Within DFT-r2SCAN, CuNiTe4 in C2/m is found to have a spectral width of the hyperbolic regime of 0.00 eV and a mean interband ε″ (800–2500 nm) of 56.
delafossite CuCoO2 in R-3m was studied in r²SCAN+U, where its G equals 79.0 GPa, its modulus of elasticity equals 210 GPa, its ν equals 0.33, its density equals 6.54 g/cm3, its bulk modulus (K) equals 194 GPa and its universal anisotropy equals 2.1.
Sc2Ru2In in Immm was studied in DFT-r2SCAN, where its Sc 3d partial density of states at the Fermi level per eV per Sc atom equals 0.34, its Ru 4d partial density of states at the Fermi level per eV per Ru atom equals 0.51, its In 5s partial density of states at the Fermi level per eV per In atom equals 0.041 and its In 5p partial density of states at the Fermi level per eV per In atom equals 0.33.
Within DFT-r2SCAN, YMg2Ga in P4/mmm is found to have a mean interband ε″ (800–2500 nm) of 26.